DFT-PBEsol predicts that As1 Ga2 In2 Sb3 [#160] (remark: doubtful) has a density of states within about 0.2 eV of the Fermi level of 0.024 states/eV per atom. DFT-PBE predicts that Ge2 Si2 Sr1 Zr1 [#44] has a density of states within about 0.2 eV of the Fermi level of 0.367 states/eV per atom. DFT-PBE gives Co1 Ge2 Si2 Zr1 [#160] a formation energy of -0.35 eV/atom. LAK gives Ruddlesden-Popper dibarium stannate (-3% biaxial strain in the (110) plane) a computed band gap of 4.11 eV.